formula & symmetry & method & bulk modulus [GPa] & observed \\
\hline
LiAuGa₂Te₄ & I4̄ & r2SCAN+rVV10 & 43 & - \\
strontium zinc oxysulfide & P6₃mc & DFT-r2SCAN & 70 & - \\
NaLi₂Al₃(N₃)₃N₃ & Pmn2₁ & r2SCAN+rVV10 & 68 & - \\
Ti4N5 & I4/m & DFT-r2SCAN & 238 & - \\
TiNbBi2 & P4mm & r2SCAN+D4 & 46 & - \\
Tl₂MgNiGaAl₉F₃₆ & P1̄ & DFT-r2SCAN & 55 & - \\
VWReB₆ & R3̄m & r2SCAN+rVV10 & 329 & - \\
K₃Bi₃Ti₄V₂O₁₈ & Pm & DFT-r2SCAN & 68 & - \\
AlIr₂O₆ & Pnnm & DFT-r2SCAN & 261 & - \\
CrTiN₂ & R3̄m & DFT-r2SCAN & 280 & - \\
YNiZnSi₂ & I4̄m2 & DFT-PBEsol & 129 & - \\
Ti₂SiC MAX phase & - & DFT-r2SCAN & 175 & - \\
Pd₂Te₃ & R3̄c & DFT-PBEsol & 87 & - \\
Ga2Se5 & C2/m & r2SCAN+rVV10 & 24 & - \\
tungstic oxide & P3 & DFT-r2SCAN & 57 & WO3 (P21/c): bulk modulus 27 GPa \\
TaCrGe & P6̄2m & DFT-PBEsol & 227 & - \\